{"compound": "Pd15PtIn4", "space_group": "P4/mmm", "method": "r2SCAN meta-GGA", "electric field gradient Vzz at Pt [×10²¹ V/m²]": -7.60, "platinum electric field gradient (EFG) asymmetry parameter": 0.00}
{"compound": "Sr2IrPt3Ge4", "space_group": "P-4m2", "method": "r2SCAN meta-GGA", "electric field gradient Vzz at Ir [×10²¹ V/m²]": -5.17, "iridium electric field gradient (EFG) asymmetry parameter": 0.00}
{"compound": "La₃AsPO", "space_group": "P2₁/m", "method": "r²SCAN+rVV10", "electric field gradient Vzz at O [×10²¹ V/m²]": -0.28, "oxygen electric field gradient (EFG) asymmetry parameter": 0.52, "magnitude of CQ(O) [MHz]": 0.171, "highest pure quadrupole resonance frequency of oxygen [MHz]": 0.049}
{"compound": "AuTe₂S", "space_group": "P1̄", "method": "r²SCAN+rVV10", "electric field gradient Vzz at Au [×10²¹ V/m²]": -24.2, "gold electric field gradient (EFG) asymmetry parameter": 0.65, "magnitude of CQ(Au) [MHz]": 320, "highest pure quadrupole resonance frequency of gold [MHz]": 171}
{"compound": "Hf2IrPt5", "space_group": "Pbam", "method": "r2SCAN meta-GGA", "electric field gradient Vzz at Ir [×10²¹ V/m²]": -5.12, "iridium electric field gradient (EFG) asymmetry parameter": 0.44}
{"compound": "HfPd₄Pt₄ intermetallic", "space_group": "I4/mmm", "method": "r2SCAN meta-GGA", "electric field gradient Vzz at Pt [×10²¹ V/m²]": -4.81, "platinum electric field gradient (EFG) asymmetry parameter": 0.71}
{"compound": "La6Ru2Ir", "space_group": "C2/m", "method": "r2SCAN meta-GGA", "electric field gradient Vzz at Ir [×10²¹ V/m²]": 29.0, "iridium electric field gradient (EFG) asymmetry parameter": 0.87}
{"compound": "La8RuIrPt2", "space_group": "P2/m", "method": "r2SCAN meta-GGA", "electric field gradient Vzz at Ir [×10²¹ V/m²]": 22.1, "iridium electric field gradient (EFG) asymmetry parameter": 0.53}
{"compound": "SrAuIn₄ intermetallic", "space_group": "Pmma", "method": "r2SCAN meta-GGA", "electric field gradient Vzz at Au [×10²¹ V/m²]": 17.5, "gold electric field gradient (EFG) asymmetry parameter": 0.59}
{"compound": "Cu3Au-type Ir₃Pa", "method": "r2SCAN meta-GGA", "electric field gradient Vzz at Ir [×10²¹ V/m²]": -8.76, "iridium electric field gradient (EFG) asymmetry parameter": 0.00, "magnitude of CQ(Ir) [MHz]": 173, "highest pure quadrupole resonance frequency of iridium [MHz]": 86.4}
{"compound": "lithium silver iridium fluoride Li₂AgIrF₈", "space_group": "Cmmm", "method": "r2SCAN meta-GGA", "electric field gradient Vzz at Ir [×10²¹ V/m²]": -36.1, "iridium electric field gradient (EFG) asymmetry parameter": 0.80, "magnitude of CQ(Ir) [MHz]": 711, "highest pure quadrupole resonance frequency of iridium [MHz]": 392}
{"compound": "OsSi4As4", "space_group": "P1", "method": "r2SCAN meta-GGA", "electric field gradient Vzz at Os [×10²¹ V/m²]": -4.10, "osmium electric field gradient (EFG) asymmetry parameter": 0.75, "magnitude of CQ(Os) [MHz]": 85.4, "highest pure quadrupole resonance frequency of osmium [MHz]": 46.5}
{"compound": "Rh₂PdPt intermetallic", "space_group": "P4mm", "method": "r2SCAN meta-GGA", "electric field gradient Vzz at Pt [×10²¹ V/m²]": 1.75, "platinum electric field gradient (EFG) asymmetry parameter": 0.00}
{"compound": "Mg4Pt2In5", "space_group": "P2/m", "method": "r2SCAN meta-GGA", "electric field gradient Vzz at Pt [×10²¹ V/m²]": -9.16, "platinum electric field gradient (EFG) asymmetry parameter": 0.97}
{"compound": "K₂HgBr₂O₁₂N₂", "space_group": "Pnnm", "method": "r2SCAN meta-GGA", "electric field gradient Vzz at Hg [×10²¹ V/m²]": 2.95, "mercury electric field gradient (EFG) asymmetry parameter": 0.01}
{"compound": "AuTa₄SiC₂", "space_group": "P6̄m2", "method": "r2SCAN meta-GGA", "electric field gradient Vzz at C [×10²¹ V/m²]": -0.06, "carbon electric field gradient (EFG) asymmetry parameter": 0.00}
{"compound": "cesium iridium silver hydride Cs₂IrAgH₆", "space_group": "P3̄m1", "method": "r2SCAN meta-GGA", "electric field gradient Vzz at Ir [×10²¹ V/m²]": 8.79, "iridium electric field gradient (EFG) asymmetry parameter": 0.00}
{"compound": "Nb₂FePt intermetallic", "space_group": "P4/mmm", "method": "r2SCAN meta-GGA", "electric field gradient Vzz at Pt [×10²¹ V/m²]": -4.91, "platinum electric field gradient (EFG) asymmetry parameter": 0.00}
{"compound": "Mg₁₆AuAl₁₂ intermetallic", "space_group": "Cm", "method": "r2SCAN meta-GGA", "electric field gradient Vzz at Au [×10²¹ V/m²]": -11.5, "gold electric field gradient (EFG) asymmetry parameter": 0.90, "magnitude of CQ(Au) [MHz]": 152, "highest pure quadrupole resonance frequency of gold [MHz]": 85.7}
{"compound": "cesium potassium gold oxide Cs₃KAu₂O", "space_group": "Immm", "method": "r2SCAN meta-GGA", "electric field gradient Vzz at Au [×10²¹ V/m²]": -2.12, "gold electric field gradient (EFG) asymmetry parameter": 0.67}
{"compound": "Y₆Rh₅Au intermetallic", "space_group": "Cmmm", "method": "r2SCAN meta-GGA", "electric field gradient Vzz at Au [×10²¹ V/m²]": 1.25, "gold electric field gradient (EFG) asymmetry parameter": 0.38, "magnitude of CQ(Au) [MHz]": 16.5, "highest pure quadrupole resonance frequency of gold [MHz]": 8.48}
{"compound": "LaMg₃Ag intermetallic", "space_group": "Pnma", "method": "r2SCAN meta-GGA", "electric field gradient Vzz at Ag [×10²¹ V/m²]": 1.14, "silver electric field gradient (EFG) asymmetry parameter": 0.15}
{"compound": "Sr2Ca6P", "space_group": "Fm-3m", "method": "r2SCAN meta-GGA", "electric field gradient Vzz at Sr [×10²¹ V/m²]": 0.00, "electric field gradient Vzz at Ca [×10²¹ V/m²]": -2.79, "calcium electric field gradient (EFG) asymmetry parameter": 0.00, "magnitude of CQ(Ca) [MHz]": 2.75, "highest pure quadrupole resonance frequency of calcium [MHz]": 0.589, "electric field gradient Vzz at P [×10²¹ V/m²]": 0.00}
{"compound": "La₂AuAl₇ intermetallic", "space_group": "P4mm", "method": "r2SCAN meta-GGA", "electric field gradient Vzz at Au [×10²¹ V/m²]": 1.17, "gold electric field gradient (EFG) asymmetry parameter": 0.00, "magnitude of CQ(Au) [MHz]": 15.5, "highest pure quadrupole resonance frequency of gold [MHz]": 7.73}